First-principles data

crystal, case, functional, remark, adsorption energy (negative if bound) [eV]
MoCl₅ on the hydroxylated (001) facet of anatase-phase TiO₂ carrying 4.7 terminal OH groups per nm², "non-dissociative adsorption, θ = 0.78 nm⁻²", HSE06-D3//r2SCAN+rVV10, not checked against measurements; the real surface's reconstruction is left out, -1.54